Simulation summary

We ran the study of adsorption in HSE06+D4 (starting from r2SCAN's structures) on the (010) surface of NiV2O6 (space group P-1) and found that its CO adsorption energy (HSE06+D4) is -0.17 eV.

We ran the study of adsorption in HSE06+D4 (starting from r2SCAN's structures) on the (010) surface plane of CuGaMgSe₃ (space group Cc) (slab: large) and found that its CO adsorption energy (HSE06+D4) is -0.63 eV.

When the (010) surface plane of NO₂SmTi (space group Pmn2₁) is calculated with the study of adsorption in HSE06+D4 (starting from r2SCAN's structures), the CO adsorption energy (HSE06+D4) is -0.47 eV.

We ran the study of adsorption in HSE06+D4 (starting from r2SCAN's structures) on the (100) surface plane of As₄Cs₄NiPt (space group Pnnm) and found that its CO adsorption energy (HSE06+D4) is -0.76 eV.

When the (100) surface of PdAlGe2Ir2Te3 (space group P21/c) is calculated with the study of adsorption in HSE06+D4 (starting from r2SCAN+rVV10's structures), the CO adsorption energy (HSE06+D4) is -2.18 eV.

We ran the study of adsorption in HSE06+D4 (starting from r2SCAN+rVV10's structures) on the (001) surface plane of Ag₄Al₂CuF₁₂ (space group P1̄) (slab: large) and found that its CO adsorption energy (HSE06+D4) is -0.70 eV.

When the (101̄) surface plane of Na₂SnTe₄Zr (space group P2/c) (slab: large) is calculated with the study of adsorption in HSE06+D4 (starting from r2SCAN+rVV10's structures), the CO adsorption energy (HSE06+D4) is -0.81 eV.

We ran the study of adsorption in HSE06+D4 (starting from r2SCAN+rVV10's structures) on the (001) surface of Ge4Se3S (space group P-1) and found that its CO adsorption energy (HSE06+D4) is -0.15 eV.

When the (100) surface of AgTaO3 (space group C2/c) (slab: large) is calculated with the study of adsorption in HSE06+D4 (starting from r2SCAN's structures), the CO adsorption energy (HSE06+D4) is -0.96 eV.

We ran the study of adsorption in HSE06+D4 (starting from r2SCAN's structures) on the (101̄4) surface plane of MnO₂V (space group R3̄m) (slab: large) and found that its CO adsorption energy (HSE06+D4) is -1.19 eV.

We ran the study of adsorption in HSE06+D4 (starting from r2SCAN+rVV10's structures) on the (100) surface plane of GaGeIrPdTe₂ (space group P2₁/c) (slab: large) and found that its CO adsorption energy (HSE06+D4) is -0.88 eV.

When the (0001) surface plane of Ag₂Hf₃MgSe₈ (space group R3̄m) (slab: large) is calculated with the study of adsorption in HSE06+D4 (starting from r2SCAN's structures), the CO adsorption energy (HSE06+D4) is -0.60 eV.

When the (210) surface plane of sphalerite TeZn (slab: large) is calculated with the study of adsorption in HSE06+D4 (starting from r2SCAN+rVV10's structures), the CO adsorption energy (HSE06+D4) is -0.43 eV.

When the (001) surface plane of ottemannite S₃Sn₂ is calculated with the study of adsorption in HSE06+D4 (starting from r2SCAN+rVV10's structures), the CO adsorption energy (HSE06+D4) is -0.16 eV.

We ran the study of adsorption in HSE06+D4 (starting from r2SCAN's structures) on the (0001) surface plane of C₄In₃Nb₆ (space group P6̄m2) and found that its CO adsorption energy (HSE06+D4) is -0.10 eV.

We ran the study of adsorption in HSE06+D4 (starting from r2SCAN's structures) on the (110) surface plane of tetragonal PSn and found that its CO adsorption energy (HSE06+D4) is -0.14 eV.